First-principles data

With r2SCAN ΔSCF on r2SCAN+rVV10 geometries, we obtain for a C atom (bonded to N and 2 C, and to La of the surface) of intact adsorbed aniline on bare hexagonal La2O3(0001) (coverage 0.83 per nm²) (remark: its lab check passed, but had no case like this; a little less sure, as it converged slowly) a core-level C 1s binding energy (from the vacuum level of the adsorbate-free surface, calibrated to one measured line) of 290.95 eV.
With r2SCAN meta-GGA, we obtain for diffusion of the pair of substitutional As and a vacancy on Si sites along the Σ5 (310)[001] symmetric tilt grain boundary in fluorite NiSi2 (remark: not checked against measurements; a lower path may exist) a migration barrier (along [001]) of 1.78 eV, a migration barrier (along [1-30]) of 2.04 eV, a migration barrier in the easiest direction minus the bulk's of 0.30 eV and a migration barrier in the easiest direction minus the bulk's, plus the segregation energy of -0.17 eV.